Calculated properties

Q: What does HSE06+BSE give for ordered In₀.₅Al₀.₅Cl₃ (C2, #5) ((001)-plane biaxial strain: -0.5%)?
A: The Eb (lowest direct exciton) is 1.302 eV, the lowest optically allowed excitonic transition energy is 4.307 eV and the n_BSE(589 nm) is 1.944.

Q: What does HSE06 give for Mg₅VO₆ (C2/m, #12)?
A: The magnetic moment is 0.2 μB per atom.

Task: estimate the r2SCAN result for antifluorite magnesium germanide.
Answer: unit-cell parameter a 6.367 Å, density 3.120 g cm⁻³, mean nearest-neighbor separation 2.757 Å and mean interatomic distance between magnesium and its 4 nearest neighbouring atoms 2.757 Å
When Mg2Ge (Fm-3m) is measured, a = 6.378 Å and the density is 3099 kg/m³ (antifluorite).

Task: estimate the GW (G0W0 from r2SCAN) result for In₂C₃N₆ (C2/m, #12) (+1.5% uniaxial strain parallel to [100]).
Answer: computed bandgap energy 2.7 eV